A surface Ti atom (bonded to 5 N, and to Cl of the adsorbate; level with the adsorbate-free surface's top heavy atom; one of 4 alike) beside intact adsorbed TiCl4 on clean (100) surface of TiN (coverage 0.86 × 10¹⁴ cm⁻²) was studied in PBEsol ΔSCF on r²SCAN+rVV10 geometries (remark: its lab check passed, but had no case like this), where its Ti 2p3/2 CLS relative to the substrate component equals 0.12 eV.